Compound & Case & Method & Remark & Result \\
\hline
an O vacancy with added 2 F near the interface of amorphous HfO2 on amorphous In2O3 & 5.4 Å into the amorphous HfO2 from interface 1 & DFT-r2SCAN & one site in one model; a nearby site is lower; a lower state of another sort isn't counted; a lower structure may be missing; not checked against measurements & energy of reaction for passivation, atoms referenced to F2 molecules, Fermi energy at midgap of a-In2O3 (negative = exothermic) -6.63 eV; ΔE_rxn for passivation from 2 HF releasing H2 (exothermic negative), at mid-gap E_F of amorphous In2O3 -1.00 eV \\
O-deficient site (V_O) with added F close to the a-HfO2/a-InGaZn4O7 interface & depth in a-InGaZn4O7 = 1.8 Å, relative to interface 1 & DFT-HSE06 & one site in one model; a lower structure may be missing; not checked against measurements & energy of reaction for passivation, atoms referenced to F2 molecules, Fermi energy at midgap of a-InGaZn4O7 (negative = exothermic) -2.34 eV; reaction energy of passivation by HF with release of 1/2 H2, Fermi level at midgap of amorphous InGaZn4O7 (negative = exothermic) 0.57 eV \\
fluorine-decorated oxygen vacancy close to the a-Al2O3/bixbyite-In2O3(001) interface & depth in a-Al2O3 = 5.2 Å, relative to interface 1 & HISS & one site in one model; a nearby site is lower; a lower state of another sort isn't counted; a lower structure may be missing; includes a wider rearrangement of the stack; not checked against measurements & passivation reaction energy E_r w.r.t. molecular F2, with the Fermi level midway between the VBM and CBM of In2O3 in the bixbyite structure (negative values exothermic) -5.82 eV; passivation reaction energy (negative if exothermic) from HF, releasing 1/2 H2 (Fermi level at mid-gap of bixbyite In2O3) -2.78 eV \\
O vacancy with added F near the interface of Al2O3 on Al0.25Ga0.75N(0001) & Ga-face (0001) Al0.25Ga0.75N/a-Al2O3 interface 1, 0.8 Å into the Al2O3 & HISS & one site in one model; a nearby site is lower; a lower state of another sort isn't counted; a lower structure may be missing; not checked against measurements & energy change upon passivation, with atoms supplied by or released as F2 molecules and the Fermi energy at the center of the Al0.25Ga0.75N bandgap (negative when exothermic) -5.41 eV; passivation reaction energy (negative if exothermic) from HF, releasing 1/2 H2 (Fermi level at mid-gap of Al0.25Ga0.75N) -2.37 eV \\
Si dangling bond (backed by two Si and one O) with added F near the interface of HfO2/SiO2 on Si(001) & depth 0.6 Å in the Si, upper (001) face against SiO2, interface 1 & DFT-r2SCAN & one site in one model; the site was built around H, so may be tight; a lower structure may be missing; not checked against measurements & energy of the passivation reaction with respect to free F2 molecules, for a Fermi level at the center of the Si bandgap (negative values exothermic) -5.28 eV; ΔE_rxn for passivation (HF in, 1/2 H2 out, E_F at Si midgap, neg. = exothermic) -2.47 eV \\
Si dangling bond (backed by three O) with added F near the interface of SiO2 on Si(001) (model 4) & depth in a-SiO2 = 3.3 Å, relative to interface 1 & HISS & one site in one model; its depth differs with its charge; the site was built around H, so may be tight; a lower structure may be missing; not checked against measurements & energy of the passivation reaction with respect to free F2 molecules, for a Fermi level at the center of the Si bandgap (negative values exothermic) -6.17 eV; ΔE_rxn for passivation (HF in, 1/2 H2 out, E_F at Si midgap, neg. = exothermic) -3.12 eV \\
threefold-coordinated Si atom (neighbors Ge, O and Si) with F added near the interface of HfO2/SiO2 on Si0.5Ge0.5(001) biaxially strained to match Si & 0.4 Å deep in Si0.5Ge0.5 from interface 4, the bottom (001) face of Si0.5Ge0.5 in contact with SiO2 & HISS & one site in one model; the site was built around H, so may be tight; a lower structure may be missing; not checked against measurements & energy change upon passivation, with atoms supplied by or released as F2 molecules and the Fermi energy at the center of the Si0.5Ge0.5 bandgap (negative when exothermic) -5.71 eV; passivation reaction energy (negative if exothermic) from HF, releasing 1/2 H2 (Fermi level at mid-gap of Si0.5Ge0.5) -2.67 eV \\
O vacancy with 2 added F atoms near the amorphous Al2O3/amorphous InGaZnO4 interface & depth in a-Al2O3 = 5.1 Å, relative to interface 2 & HISS & one site in one model; includes a wider rearrangement of the stack; a lower structure may be missing; not checked against measurements & energy of reaction for passivation, atoms referenced to F2 molecules, Fermi energy at midgap of a-InGaZnO4 (negative = exothermic) -4.26 eV; ΔE_rxn for passivation from 2 HF releasing H2 (exothermic negative), at mid-gap E_F of amorphous InGaZnO4 1.82 eV \\
O-deficient site (V_O) with added F close to the a-HfO2/a-SiO2 interface & depth in a-HfO2 = 1.2 Å, relative to interface 1 & DFT-HSE06 & one site in one model; a nearby site is lower; a lower state of another sort isn't counted; a lower structure may be missing; includes a wider rearrangement of the stack; not checked against measurements & energy of reaction for passivation, atoms referenced to F2 molecules, Fermi energy at midgap of a-HfO2 (negative = exothermic) -4.85 eV; reaction energy of passivation by HF with release of 1/2 H2, Fermi level at midgap of amorphous HfO2 (negative = exothermic) -1.94 eV \\
O vacancy with 2 added F atoms near the amorphous SiO2/amorphous InGaZnO4 interface & depth in a-InGaZnO4 = 6.4 Å, relative to interface 1 & DFT-HSE06 & one site in one model; a nearby site is lower; a lower state of another sort isn't counted; a lower structure may be missing; not checked against measurements & energy of reaction for passivation, atoms referenced to F2 molecules, Fermi energy at midgap of a-InGaZnO4 (negative = exothermic) -5.07 eV; ΔE_rxn for passivation from 2 HF releasing H2 (exothermic negative), at mid-gap E_F of amorphous InGaZnO4 0.74 eV \\
an O vacancy with added F near the interface of amorphous HfO2 on amorphous InGa3Zn2O8 & 6.3 Å into the amorphous InGa3Zn2O8 from interface 1 & DFT-r2SCAN & one site in one model; a nearby site is lower; a lower state of another sort isn't counted; a lower structure may be missing; includes a wider rearrangement of the stack; not checked against measurements & energy of reaction for passivation, atoms referenced to F2 molecules, Fermi energy at midgap of a-InGa3Zn2O8 (negative = exothermic) -4.78 eV; reaction energy of passivation by HF with release of 1/2 H2, Fermi level at midgap of amorphous InGa3Zn2O8 (negative = exothermic) -1.97 eV \\
O vacancy with added F near the interface of amorphous Al2O3 on β-Ga2O3(-201) & depth in a-Al2O3 = 1.1 Å, relative to interface 1 & HISS & one site in one model; a lower structure may be missing; not checked against measurements & passivation reaction energy (negative if exothermic) exchanging atoms with F2 molecules (Fermi level at mid-gap of β-Ga2O3) -4.92 eV; passivation reaction energy (negative if exothermic) from HF, releasing 1/2 H2 (Fermi level at mid-gap of β-Ga2O3) -1.88 eV \\
a Si dangling bond (backed by two O and one Si) with added F near the interface of SiO2 on Si0.75Ge0.25(110) strained to Si & 1.4 Å into the amorphous SiO2 from interface 1 & DFT-HSE06 & one site in one model; the site was built around H, so may be tight; a lower structure may be missing; not checked against measurements & energy change upon passivation, with atoms supplied by or released as F2 molecules and the Fermi energy at the center of the Si0.75Ge0.25 bandgap (negative when exothermic) -5.74 eV; passivation reaction energy (negative if exothermic) from HF, releasing 1/2 H2 (Fermi level at mid-gap of Si0.75Ge0.25) -2.84 eV \\
O-deficient site (V_O) with added F close to the a-Al2O3/a-InGaZn4O7 interface & depth in a-InGaZn4O7 = 6.4 Å, relative to interface 1 & HISS & one site in one model; a lower structure may be missing; not checked against measurements & energy of reaction for passivation, atoms referenced to F2 molecules, Fermi energy at midgap of a-InGaZn4O7 (negative = exothermic) -3.83 eV; reaction energy of passivation by HF with release of 1/2 H2, Fermi level at midgap of amorphous InGaZn4O7 (negative = exothermic) -0.79 eV \\
O vacancy with added 2 F near the interface of HfO2/SiO2 on Si0.75Ge0.25(001) strained to Si & on the amorphous SiO2 side, 0.1 Å from interface 1 between SiO2 and the top (001) face of Si0.75Ge0.25 & HISS & one site in one model; not checked against measurements & energy change upon passivation, with atoms supplied by or released as F2 molecules and the Fermi energy at the center of the Si0.75Ge0.25 bandgap (negative when exothermic) -8.32 eV; passivation reaction energy (negative if exothermic) from 2 HF, releasing H2 (Fermi level at mid-gap of Si0.75Ge0.25) -2.24 eV \\
an N vacancy with added F near the interface of SiO2 on the polar faces of GaN & 1.3 Å into the GaN from interface 1, the Ga face, (0001), of GaN against SiO2 & DFT-r2SCAN & one site in one model; the defect moves or rebonds away from this site; includes a wider rearrangement of the stack; its rebonding leaves an atom further out short of a bond; its depth differs with its charge; not checked against measurements & energy change upon passivation, with atoms supplied by or released as F2 molecules and the Fermi energy at the center of the GaN bandgap (negative when exothermic) -3.53 eV; passivation reaction energy (negative if exothermic) from HF, releasing 1/2 H2 (Fermi level at mid-gap of GaN) -0.71 eV \\